DFT results

Task: estimate the r2SCAN+rVV10 result for Ni2AsS2 (P63/mmc).
Answer: states at the Fermi level 0.35 per eV per atom

Task: estimate the DFT-r2SCAN result for Zr3CP (Cmcm).
Answer: states at the Fermi level 0.38 per eV per atom

Task: estimate the DFT-r2SCAN result for Zr4PdAl (I422).
Answer: states at the Fermi level 1.05 per eV per atom

Task: estimate the DFT-r2SCAN result for Ni5Al (Cmmm).
Answer: states at the Fermi level 0.65 per eV per atom